{"formula": "IrAl3 intermetallic", "sg": "Cmcm, #63", "case": "(001) surface, 16.9 Å film", "xc": "vdW-DF2", "E_vac − EF [eV]": 4.10}
{"formula": "Au8Ag3 intermetallic", "case": "thin film exposing the (100) face, about 13 Å thick ({510} on the underlying cubic axes), with Cu for the outermost Au", "xc": "hybrid DFT (HSE06)", "E_vac − EF [eV]": 4.54}